orthorhombic In2GaAsBi2 [No. 44]; DFT (LDA); energy of formation: 0.00 eV/atom
ZrTe [P-6m2]; DFT (PBEsol); energy of formation: -1.00 eV/atom
rhombohedral magnesium hafnate (MgHfO3) [No. 148]; SCAN+rVV10; energy of formation: -3.57 eV/atom
Sr2LaRuO6 [P-1]; WC (remark: not the ground state; doubtful: it includes the strain energy of another functional's geometry); energy of formation: -2.52 eV/atom